Computed values

| Formula | Space group | Case | Functional | Energy relative to the unstrained cell [meV/atom] | Mean in-plane stress, positive in tension [GPa] |
|---|---|---|---|---|---|
| CdB2HfO6 | #148 | (0001) plane strained biaxially by +2.4%, remaining dimensions unchanged | MACE-MPA-0 (machine-learned potential) | 13.62 | 7.684 |